Simulation summary

According to PBEsol, Pd<sub>2</sub>AuCuSn<sub>4</sub> (P-3m1, no. 164) has a ΔH<sub>f</sub> of -0.35 eV atom⁻¹.

At the PBEsol level, FeSbO<sub>4</sub> (C2, no. 5) shows a volumetric mass density of 3.097 g cm⁻³, an average nearest-neighbor distance of 1.853 Å, a unit-cell parameter a of 7.924 Å, a b lattice parameter of 8.244 Å, a lattice parameter c of 5.597 Å and a ∠(a, c) of the conventional cell of 134.9 °. Measurements on FeSbO4 (rutile, P42/mnm) find a density of 6 g/cm³ (powder).

At the r2SCAN level, post-perovskite CaPtO<sub>3</sub> shows a compression modulus of 170 GPa.

At the rVV10 level, SiF<sub>4</sub> (C2/c, no. 15) (remark: doubtful) shows a direction-averaged hole mass m<sub>h</sub> (harmonic mean) of 7.028 m0.

At the LDA+SOC level, TaPd (Pm-3m, no. 221) shows a cell volume per atom of 15.9 Å3/atom.

According to PBEsol, AlTe (Fm-3m, no. 225) has a cell volume per atom of 24.2 Å3/atom.

According to PET-OMat-S (machine-learned potential), Nb8CuNi3Ga12 (R-3m) has an isotropic shear modulus μ (Hill approximation) of 95.01 GPa, a Hill Young's modulus E<sub>H</sub> of 236.6 GPa, a stiffness matrix element C11 of 270.0 GPa, a stiffness matrix element C12 of 85.27 GPa, a stiffness matrix element C13 of 94.99 GPa and a stiffness matrix element C33 of 305.9 GPa.

According to PBEsol, ScTiSnN (P-3m1, no. 164) has a ΔH<sub>f</sub> of -1.32 eV atom⁻¹.

According to optB88-vdW, C<sub>2</sub>I<sub>4</sub>O<sub>2</sub>Pt<sub>2</sub> (C2/c, no. 15) (-1.5% biaxial strain in the (001) plane) has an electron effective mass m* of 2.05 m0.

According to SCAN0, CsRbK<sub>2</sub>Ca<sub>4</sub>Sb<sub>4</sub> (I4mm, no. 107) has a calculated direct band gap of 3.077 eV.

At the HSE06 level, Co<sub>3</sub>Pd (Pmmn, no. 59) shows a ΔH<sub>f</sub> of -0.21 eV atom⁻¹.

At the PBEsol level, InGa<sub>3</sub>P<sub>2</sub>Sb<sub>2</sub> (Cmm2, no. 35) shows a ΔH<sub>f</sub> of -0.15 eV atom⁻¹.